r²SCAN run on tricalcium dinitride (C2/m) finished: mean electron mass = 0.33 m_e
r²SCAN run on bismuth copper oxysulfide (P4/nmm) finished: mean electron mass = 0.32 m_e
r²SCAN run on lead niobate (P3̄1m) finished: mean electron mass = 1.16 m_e
r²SCAN run on HfPb₂O₄ (P2₁/c) finished: mean electron mass = 0.82 m_e
r2SCAN+rVV10 run on cubic Cs3Sb (Fm-3m) finished: mean electron mass = 0.50 m_e
r2SCAN+rVV10 run on RbBeAs (P63/mmc) finished: mean electron mass = 0.39 m_e
r2SCAN+rVV10 run on Li₃GeSb₃Te₇ (R3) finished: mean electron mass = 0.18 m_e
r2SCAN+rVV10 run on NaKTe₂ (P6₃/mmc) finished: mean electron mass = 0.38 m_e
r2SCAN+rVV10 run on MgIn2Te4 (P-42m) finished: mean electron mass = 0.18 m_e
r2SCAN+rVV10 run on NaCN (Imm2) finished: mean electron mass = 1.23 m_e
r²SCAN run on LaCsO₂ (P6₃/mmc) finished: mean electron mass = 0.56 m_e
r2SCAN+rVV10 run on BiIrTi (F4̄3m) finished: mean electron mass = 0.52 m_e
r2SCAN+rVV10 run on manganese(III) bromide (P3₁) finished: mean electron mass = 3.72 m_e
r²SCAN run on SnRa₂O₄ (I4/mmm) finished: mean electron mass = 0.32 m_e
r²SCAN run on KZn4AsP2 (R3m) finished: mean electron mass = 0.35 m_e
r²SCAN run on silver(I) selenite (Cm) finished: mean electron mass = 2.07 m_e